With rev-vdW-DF2//r²SCAN+rVV10, we obtain for H2S adsorbed on Si(100)-(2×1), with one F on each dimer atom (coverage 0.85 per nm², intact) (remark: not checked against measurements) a ΔE_ads (negative means binding) of -0.28 eV.

Calculations on the elementary step AlCl2* → AlCl* + Cl* at the Al/Ni-terminated (110) surface of NiAl with r²SCAN+rVV10//rev-vdW-DF2 (remark: this method puts whole depositions too far uphill) yield a ΔE of reaction with adsorbates at infinite separation of 0.33 eV.

With r²SCAN ΔSCF on r²SCAN+rVV10 geometries, we obtain for a Hf atom (in HHfI2O; bonded to O and 2 I, and to 3 O of the surface) of the adsorbed product of the step O-HfI3* + H2O → O-HfI2(OH)* + HI (earlier: HfI4 binds at O-H and loses I as HI) on surface-hydroxylated m-HfO2(-111) (2.3 OH_t and 2.3 OH_br per nm²) (areal coverage of 0.76 per square nanometer) (remark: not checked against measurements; the product may have lower forms; less sure for a transition metal in a compound) a hafnium 4f7/2 core-electron binding energy shift (ΔCEBE) from Hf bonded to 4 I in gaseous HfI4 of -1.43 eV, a Hf 4f7/2 CLS in the initial-state approximation, relative to Hf bonded to 4 I in an isolated HfI4 molecule of -0.95 eV and a final-state term of ΔBE(Hf 4f7/2) vs. gas-phase HfI4 (reference Hf bonded to 4 I) of -0.48 eV.

Calculations on the reaction Nb(CH3)3Cl2(g) + 3 SiH3CH3(g) → NbSi2(s) + SiCl2(g) + 3/2 H2(g) + 6 CH4(g) with ωB97M-V with measured sublimation enthalpies and rev-vdW-DF2's formation energy of the solid (remark: this method missed its lab check) yield a heat of reaction at 298 K (ΔH) of -4.60 eV.

Calculations on gallium-site platinum in zinc-blende gallium arsenide (defects of charge -1 at 1 × 10²⁰ cm⁻³, no scattering by free electrons or holes) with HSE06 (partly with r²SCAN force constants) + T-matrix and Boltzmann transport (remark: the same calculation in r2SCAN missed its lab check on dopants that give free carriers; the defect's scattering is probably a little low; rough, as its electronic state depends on the k-points; the force constants are rough) yield an average inverse phonon lifetime due to defects at 0.5 THz of 0.12 ns⁻¹, an average inverse phonon lifetime due to defects at 1 THz of 7.2 ns⁻¹, an average inverse phonon lifetime due to defects at 1.5 THz of 41 ns⁻¹, an average inverse phonon lifetime due to defects at 2 THz of 98 ns⁻¹, an average inverse phonon lifetime due to defects at 3 THz of 58 ns⁻¹ and an average inverse phonon lifetime due to defects at 4 THz of 23 ns⁻¹.

Calculations on a normally bonded Si-Si pair close to the interface in SiO2-on-Si(001) model 3 (1.6 Å into the Si from interface 1, total charge 0, reaction: Si-Si + H2 → Si-H + H-Si) with RPBE (remark: one path at one site in one model; the reactants have a lower arrangement; not checked against measurements) yield an initial-state energy on the reaction path, measured from the bare neutral site and isolated H2 of 1.06 eV.

With r²SCAN on r²SCAN+rVV10 geometries, we obtain for the reaction Si-O + HBr → Si-Br + H-O of one molecule with one Si-O bond in organosilicate glass (SiCOH) with one methyl group to each Si (modelled as Si22C22O33H66) (at one 1.63 Å bond picked as typical, with the attacked Si bonded to 3 O and 1 C, and the leaving O to 2 Si at an angle of 133° to the bond) (remark: barely checked against measurements; the glass is a bond-switching model; probably about 0.2 eV too low, to judge by coupled cluster on molecules) a reaction barrier measured from the free molecule and the empty glass of 1.53 eV and an activation energy relative to the molecule's lowest-energy state next to the bond of 1.20 eV.

With ωB97M-V//r²SCAN+rVV10, we obtain for the ligand transfer O* + Hhfac → O-H* + hfac*, which hands hfac to a top Si atom (originally bonded to 4 O) on amorphous SiO2 with 1.4 free OH per nm² (1.45 nm² cell) (remark: not checked against measurements; one patch of a glass that a learned potential made; the site is in a strained three-membered ring; the surface is metastable, as it has a lower form) a pre-reaction adsorption energy, negative for a bound state of -0.99 eV.

With r²SCAN + T-matrix and Boltzmann transport, we obtain for silicon-site bismuth in 3C-silicon carbide (defects of charge +1 at 1 × 10²⁰ cm⁻³, no scattering by free electrons or holes) (remark: this method missed its lab check on dopants that give free carriers) a mean inverse phonon lifetime at 2 THz from the defect mass difference alone of 4.7 ns⁻¹, a mean inverse phonon lifetime at 3 THz from the defect mass difference alone of 72 ns⁻¹, a mean inverse phonon lifetime at 4 THz from the defect mass difference alone of 910 ns⁻¹, a mean inverse phonon lifetime at 6 THz from the defect mass difference alone of 120 ns⁻¹, a mean inverse phonon lifetime at 8 THz from the defect mass difference alone of 63 ns⁻¹ and a mean inverse phonon lifetime at 12 THz from the defect mass difference alone of 63 ns⁻¹.

Calculations on the decomposition of surface-bound CH3OH to surface-bound CH3O and H on Mo(110) with 7.1 coadsorbed F atoms per nm² (surface cell area 1.12 nm²) with RPBE//rev-vdW-DF2 (remark: the barrier may be too high, as the path starts above the reactants' lowest state; the layer rearranges into a higher form than its reference, and a lower one may exist) yield an activation energy (E_a) relative to the adsorbed reactant state of 0.63 eV, a reverse barrier referenced to the products adsorbed separately of 1.52 eV and a ΔE_TS relative to the clean surface (gas-phase reference for both) of 0.38 eV.

With B2GP-PLYP-D3(BJ)//ωB97X-D3(BJ), we obtain for gaseous Ga(NH2)3 (name: triamidogallium) (remark: not checked against measurements) an adiabatic ionization potential of 8.76 eV.

With HISS + transition-state theory with r²SCAN prefactors, we obtain for V_O defect in amorphous In-Ga-Zn oxide, In/Ga/Zn = 5/1/6 (N = 162 atoms, sample 2) (remark: a learned potential made the glass; not checked against measurements; corrected for the glass's own relaxation) a log₁₀ D_q (cm² s⁻¹), q = +2, at 100 °C of -22.6, a log₁₀ D_q (cm² s⁻¹), q = +2, at 200 °C of -17.8, a log₁₀ D_q (cm² s⁻¹), q = +2, at 300 °C of -14.8 and a log₁₀ D_q (cm² s⁻¹), q = +2, at 400 °C of -12.6.